Relaxed structures from a DFT study of an uncharged 180° domain wall in a CuInP2S6-type monolayer of CuScP2Se6; started between two rows of mobile ions

They can include metastable forms, forms that only their symmetry keeps from distorting, and reference structures, such as a clean host or a free molecule. Many lattices were held, and may come from another functional.

A free-standing sheet (4 Cu, 8 P, 4 Sc and 24 Se atoms), relaxed in r2SCAN+rVV10:
40
Lattice="5.5445 -3.2011 0 22.1781 12.8046 0 0 0 18" pbc="T T F"
Se 20.317 5.429 7.135
Se 18.358 8.453 7.109
Se 22.335 8.529 7.143
Se 5.706 -1.07 7.212
Se 25.822 8.728 7.151
Se 23.903 11.642 7.168
Se 9.21 -0.915 7.326
Se 9.267 5.335 7.341
Se 12.911 5.308 7.325
Se 16.665 5.259 7.279
Se 7.334 2.065 7.363
Se 11.126 2.075 7.356
Cu 20.318 9.628 7.681
Cu 3.684 -0.012 7.808
P 22.129 6.413 7.794
P 5.536 -3.179 7.874
P 11.099 6.374 7.897
P 5.593 3.197 7.978
Sc 12.959 3.191 8.948
Sc 18.512 6.377 8.882
Sc 7.355 0.013 9.118
Sc 24.006 9.617 9.052
P 22.15 6.442 10.022
P 11.112 6.405 10.126
P 27.693 9.597 10.103
P 5.578 3.163 10.206
Cu 14.781 6.385 10.192
Cu 9.268 3.203 10.319
Se 20.3 7.384 10.637
Se 23.957 7.472 10.644
Se 7.311 -2.146 10.721
Se 16.781 7.519 10.674
Se 25.864 10.635 10.675
Se 22.164 10.693 10.659
Se 14.764 4.114 10.832
Se 11.281 4.319 10.849
Se 18.399 4.406 10.788
Se 9.23 0.918 10.891
Se 5.632 1.103 10.865
Se 12.853 1.199 10.857

A free-standing sheet (4 Cu, 8 P, 4 Sc and 24 Se atoms), relaxed in r2SCAN+rVV10:
40
Lattice="5.5445 -3.2011 0 22.1781 12.8046 0 0 0 18" pbc="T T F"
Se 5.569 -1.102 7.248
Se 9.259 -1.029 7.248
Se 7.351 2.13 7.248
Se 11.113 2.1 7.248
Se 14.803 2.172 7.248
Se 12.895 5.332 7.248
Se 16.658 5.301 7.248
Se 20.348 5.373 7.248
Se 18.44 8.533 7.248
Se 22.202 8.502 7.248
Se 25.892 8.575 7.248
Se 23.984 11.734 7.248
P 0 0 7.828
P 5.545 3.201 7.828
P 11.089 6.402 7.828
P 16.634 9.603 7.828
Sc 7.393 0 8.849
Sc 12.937 3.201 8.849
Sc 18.482 6.402 8.849
Sc 24.026 9.603 8.849
P 0 0 10.056
Cu 3.696 0 10.141
P 5.545 3.201 10.056
Cu 9.241 3.201 10.141
P 11.089 6.402 10.056
Cu 14.785 6.402 10.141
P 16.634 9.603 10.056
Cu 20.33 9.603 10.141
Se 7.284 -2.02 10.752
Se 9.197 0.916 10.752
Se 5.697 1.104 10.752
Se 12.829 1.181 10.752
Se 14.741 4.117 10.752
Se 11.242 4.305 10.752
Se 18.373 4.382 10.752
Se 20.286 7.318 10.752
Se 16.786 7.507 10.752
Se 23.918 7.583 10.752
Se 25.83 10.519 10.752
Se 22.331 10.708 10.752

A free-standing sheet (4 Cu, 8 P, 4 Sc and 24 Se atoms), relaxed in PBEsol:
40
Lattice="5.5003 -3.1756 0 22.001 12.7023 0 0 0 18" pbc="T T F"
Se 20.12 5.392 7.102
Se 18.22 8.359 7.083
Se 22.171 8.489 7.112
Se 25.582 8.673 7.119
Se 23.718 11.527 7.137
Se 5.686 -1.023 7.203
Se 9.112 -0.904 7.337
Se 16.528 5.226 7.276
Se 7.29 2.018 7.369
Se 11.049 2.085 7.376
Se 9.176 5.261 7.367
Se 12.846 5.253 7.351
Cu 20.152 9.561 7.651
Cu 3.65 -0.022 7.806
P 21.948 6.366 7.77
P 5.488 -3.145 7.852
P 11.015 6.311 7.916
P 5.551 3.17 7.998
Sc 18.364 6.322 8.865
Sc 12.865 3.163 8.971
Sc 23.808 9.548 9.029
Sc 7.294 0.012 9.135
P 21.971 6.393 10.002
P 11.033 6.356 10.148
P 27.459 9.519 10.084
P 5.54 3.137 10.23
Cu 14.657 6.325 10.194
Cu 9.205 3.179 10.349
Se 20.104 7.322 10.631
Se 23.783 7.436 10.624
Se 21.969 10.577 10.632
Se 25.628 10.576 10.649
Se 7.262 -2.127 10.724
Se 16.663 7.439 10.663
Se 18.272 4.413 10.797
Se 9.13 0.905 10.917
Se 5.61 1.067 10.898
Se 12.767 1.216 10.888
Se 14.624 4.075 10.863
Se 11.221 4.262 10.881

A free-standing sheet (4 Cu, 8 P, 4 Sc and 24 Se atoms), relaxed in PBEsol:
40
Lattice="5.5003 -3.1756 0 22.001 12.7023 0 0 0 18" pbc="T T F"
Se 5.526 -1.066 7.243
Se 9.16 -1.032 7.243
Se 7.314 2.098 7.243
Se 11.027 2.11 7.243
Se 14.66 2.143 7.243
Se 12.815 5.273 7.243
Se 16.527 5.286 7.243
Se 20.161 5.319 7.243
Se 18.315 8.449 7.243
Se 22.027 8.461 7.243
Se 25.661 8.494 7.243
Se 23.815 11.625 7.243
P 0 0 7.824
P 5.5 3.176 7.824
P 11.001 6.351 7.824
P 16.501 9.527 7.824
Sc 7.334 0 8.848
Sc 12.834 3.176 8.848
Sc 18.334 6.351 8.848
Sc 23.834 9.527 8.848
P 0 0 10.055
Cu 3.667 0 10.139
P 5.5 3.176 10.055
Cu 9.167 3.176 10.139
P 11.001 6.351 10.055
Cu 14.667 6.351 10.139
P 16.501 9.527 10.055
Cu 20.168 9.527 10.139
Se 7.238 -1.977 10.757
Se 9.093 0.905 10.757
Se 5.67 1.071 10.757
Se 12.738 1.199 10.757
Se 14.594 4.081 10.757
Se 11.17 4.247 10.757
Se 18.238 4.375 10.757
Se 20.094 7.256 10.757
Se 16.67 7.422 10.757
Se 23.739 7.55 10.757
Se 25.594 10.432 10.757
Se 22.171 10.598 10.757
